{"compound": "Pd₂In₃ intermetallic", "space_group": "P3̄m1", "system": "(0001) slab, 11.3-Å-thick slab", "method": "PBE", "surface energy [J/m²]": 0.85}
{"compound": "FeCo intermetallic", "space_group": "Pm3̄m", "method": "PBE", "net moment [μB per atom]": 2.22, "measured": "saturation moment per atom = 2.5 μB (ordered CsCl type, 298 K, atomically ordered, approximate value)"}